With HSE06, we obtain for BAsO3 in R3 a theoretical band gap of 5.43 eV.
Calculations on V4O9(OH) in Aem2 with r2SCAN+U yield a magnetic moment per atom of 0.00 μB/atom.
With r2SCAN+rVV10, we obtain for Th3BiSb3 in R3c a magnetic moment per atom of 0.00 μB/atom.
Calculations on the (001) surface of LiTa3N4 in Pmma with r²SCAN yield a surface energy per unit area of 2.39 J m-2.